With DFT (LDA), we obtain for the KAgInCl6(100) surface in C2, monoclinic (t_film = 10.4 Å) a WF of 6.71 eV.
Calculations on a V_{Sr}^× center in SrMgPt2Si2 in P-3m1, trigonal (periodic cell with 54 atoms) with DFT-r2SCAN yield an average outward relaxation of the first-neighbor shell around the defect of 0.013 Å and a largest displacement magnitude among host-lattice atoms of 0.085 Å.
Calculations on CaAl2Se4 in I422, tetragonal with DFT-r2SCAN (remark: doubtful) yield a harmonic average of the effective mass of holes over crystal directions of 1.005 m₀.
With optB88-vdW, we obtain for the Rh2ZnGe(110) surface in Fm-3m, cubic (t_film = 4.2 Å) a D(E) averaged from about 0.2 eV below to about 0.2 eV above E_F of 0.553 states/eV per atom.
Calculations on the YAlN2(010) surface in Pna2_1, orthorhombic (t_film = 3.5 Å) with DFT-HSE06 yield a surface energy per unit area of 1.31 J m⁻².
With r2SCAN+D3(BJ), we obtain for a V_{In}^× center (site 1 of 3) in In3GaAl3P7 in Cm, monoclinic (periodic cell with 42 atoms) a maximum site-projected spin moment of 0.445 Bohr magnetons.
With r2SCAN+D3(BJ)-ATM, we obtain for a neutral Zn vacancy (5-fold site) in Sr2Zn3Ga5 in P-4m2 (30-atom cell) a D(E) averaged from about 0.4 eV below to about 0.4 eV above E_F of 0.352 states/eV per atom.
Calculations on ordered Zr0.5Ti0.5GeO4 in Cmm2, orthorhombic with rigid-ion Morse (force field) yield an atomic volume of 10.5 A^3/atom.
With DFT-r2SCAN, we obtain for a Ti_{Cr} center (site 2 of 2) in CaCr2Se4 in P2/m, monoclinic (1-in-8 replacement) (remark: doubtful: two programs disagree under PBEsol) a cell spin magnetic moment of 22 Bohr magnetons.
Calculations on a Te_{V} center in indium vanadate-V (1-in-4 replacement) with DFT-HSE06 yield a calculated E_gap (HOMO-LUMO) of 2.104 eV, a cell spin magnetic moment of 1 Bohr magnetons and a maximum site-projected spin moment of 0.820 Bohr magnetons.
With DFT-HSE06, we obtain for FeCu2Al4 in R-3m, rhombohedral a calculated bandgap of 0.00 eV.
Calculations on a Sc_{Al}^× center in ordered Sc0.5Ga0.25Al0.25N in Pm, monoclinic (32-atom supercell, elemental reference states) with DFT-r2SCAN yield a formation energy of -0.42 eV.
With r2SCAN+rVV10, we obtain for NiSeS5F2 in P1, triclinic (remark: doubtful: it includes the strain energy of another functional's geometry) a ΔE_mix vs. P-1 NiS6F2 and P-1 NiSe6F2 of 2.774 meV/atom.
With DFT-PBEsol, we obtain for the CaHgSn(10-10) surface in P6_3mc, hexagonal (t_film = 4.2 Å) a surface energy per unit area of 0.89 J m⁻².
With DFT (LDA), we obtain for the CaAlAsO(11-20) surface in P6_3mc, hexagonal (t_film = 9.7 Å) an IP of 4.78 eV.
Calculations on Nb3CoRu2Si3 in Amm2, orthorhombic with MACE-MPA-0 (machine-learned potential) (remark: doubtful: the cell and its end members may not have kept one structure) yield a ΔE_mix vs. P-62m NbRuSi and P-62m NbCoSi of -1.775 meV/atom.